At the B3LYP-D4/C-PCM with 12 explicit outer waters level, aqueous [Fe(C2H4NO2)3] (octahedral, sextet, ligand bound by 3 amine N and 3 carboxyl O; ligand, in any protonation state: glycinate) shows an avg. d(Fe–O_carboxyl) of 2.017 Å, an average Fe–N(amine) bond length of 2.147 Å, a n<sub>HB</sub> donated to outer-shell waters of 4 and a n<sub>HB</sub> accepted from outer-shell waters of 6.